crystal, system, functional, remark, lower bound on the base-10 logarithm of the uptake rate on Cu(111) relative to SiO2 at 150 °C, lower bound on the base-10 logarithm of the uptake rate on Cu(111) relative to SiO2 at 250 °C, lower bound on the base-10 logarithm of the uptake rate on Cu(111) relative to SiO2 at 350 °C, "orders of magnitude by which uptake on Cu(111) is faster than on SiO2 at 150 °C, upper limit", "orders of magnitude by which uptake on Cu(111) is faster than on SiO2 at 250 °C, upper limit", "orders of magnitude by which uptake on Cu(111) is faster than on SiO2 at 350 °C, upper limit"
clean Cu(111) vs. amorphous SiO2 with 4.1 OH/nm², "initial uptake of HfCl4 after the inhibitor butylphosphonic acid (100 Pa; a full layer wherever it stays), precursor at 10 Pa", transition-state theory on rev-vdW-DF2//r2SCAN+rVV10 (no better than guessing on published processes), "this method missed its lab check on sticking probabilities; first steps on ideal surfaces, not a film's selectivity; one patch of a glass that a learned potential made; the limits are for a further step that takes 1 s or no time; the slab has a lower form; this approach missed its lab check on selectivity; uptake on Cu(111) is rough; uptake on SiO2 may be too high", -19.6, -19.1, -18.7, -13.1, -11.3, -10.1